DFT results

We ran PBEsol on Sc2GaN3 [P-3m1] (+1% biaxial strain in the (0001) plane) and found that its strain energy is 3.007 meV per atom and its average in-plane normal stress (+ tensile, − compressive) is 4.828 GPa.

When MgCd2Se3 [P2_1, #4] (+1% [010] uniaxial strain, lateral dimensions fixed) is calculated with vdW-DF, the calculated smallest direct gap is 1.424 eV.

We ran r2SCAN on SnGeSiO6 [P2] (remark: doubtful) and found that its reciprocal of the direction-averaged inverse hole effective mass is 2.750 mₑ.

We ran BLYP on TiZn2 Laves phase (+3% (0001) biaxial strain, out-of-plane dimension fixed) (remark: doubtful) and found that its electronic density of states near the Fermi level (within about 0.4 eV) is 1.190 states/eV per atom.